Simulation summary

formula  space group  system  functional  remark  E$_{em}$ (radiative e⁻ capture, initial charge -1) [eV]
Ga$_{3}$AlP$_{4}$ (gallium aluminum phosphide)  P-43m, #215  B incorporated on the P sublattice, chemically ordered alloy  r²SCAN with HSE06 band edges  such peaks were too low in GaN  1.16